First-principles data

1. molybdenite (molybdenum disulfide) [P6$_3$/mmc], O-for-S substitution next to an O-for-S substitution, 2H polytype, at the measured lattice, charge 0, D3h symmetry, local vibrational mode: the highest of 4, shared by the defect's O and O: DFT-r2SCAN KE(O)/KE(mode) for one of the defect's two O atoms 0.49, mode kinetic energy fraction on the second of the defect's two O atoms 0.49, angle between the c axis and the displacement of one of the two O atoms in the defect 0 degrees